| Crystal | Space group | System | Functional | Result |
|---|---|---|---|---|
| Cu₅V | Cmmm, #65 | using the VIr₅ cell parameters | PBEsol+DMFT | largest persistent d-electron local moment in the paramagnet 3.015 μB; maximum short-time (τ = 0) d-shell moment 3.273 μB |
| Mo₄W₃ | Fmm2, #42 | uniaxial [001] strain of -0.8% | PBEsol+DMFT | largest persistent d-electron local moment in the paramagnet 0.087 μB; maximum short-time (τ = 0) d-shell moment 1.750 μB; QP mass enhancement 1.065 |